Calculated properties

When AlN with dual cation substitution by Zn (8.33%) and Hf (8.33%) in the layered-hexagonal (h-BN-type) phase, layers held planar (clamped to the wurtzite phase's (0001) plane at -3% biaxial strain, one quasi-random Al40Zn4Hf4N48 cell) is calculated with r2SCAN+rVV10, the volume per cation site is 19.43 Å³, the c/a ratio is 1.556 and the mean in-plane stress (positive if tensile) is -48.6 GPa.